First-principles data

BP2Sc (space group P-3m1, No. 164) (at 2.5 GPa) was studied in r2SCAN meta-GGA, where its V/N equals 14.8 A^3/atom.